Computed values

formula	symmetry	case	functional	remark	result
TaNb2Mn3	P4/mmm, #123	neutral missing manganese atom (v_Mn) (next to 4 Nb and 4 Ta), periodic cell with 24 atoms	AM05	-	DOS near EF (about ±0.4 eV) 0.564 states/eV per atom
Ti2Ni	I4/mmm, #139	(101) slab, 14.2 Å thick	HSE06 hybrid DFT	-	DOS near EF (about ±0.2 eV) 0.642 states/eV per atom
Hf2Pd9Bi	P4/mmm, #123	neutral interstitial carbon (C_i), vs. pure elements, 24 atoms/cell	DFT-LDA	doubtful: it includes the strain energy of another functional's geometry	defect formation energy 2.48 eV
PbMn2Br6	-	Te substituting for Br (next to 3 Mn) in a sheet, 1 in 18	r2SCAN meta-GGA	-	unit cell dimension a 3.989 Å; b lattice parameter 21.45 Å; geometric thickness (center to center of the outermost atoms) 3.380 Å; avg. dopant–NN distance (3 neighbors) 2.779 Å; relative variation of the area per atom -0.260 %
HgP2	P4_32_12, #96	(001) slab, 9.8 Å thick	HSE06 hybrid DFT	-	electron affinity (EA) 3.22 eV
MgZrRhIn	F-43m, #216	neutral magnesium on the rhodium site (Mg_Rh), vs. pure elements, 32 atoms/cell	r2SCAN meta-GGA	-	defect formation energy 3.63 eV
Ni5AsTe2	I4/mmm	-	rVV10	-	incompressibility 45 GPa
Y2AuIn8	Cmmm, #65	neutral gold on the yttrium site (Au_Y), periodic cell with 33 atoms	HSE06 hybrid DFT	-	DOS near EF (about ±0.4 eV) 0.328 states/eV per atom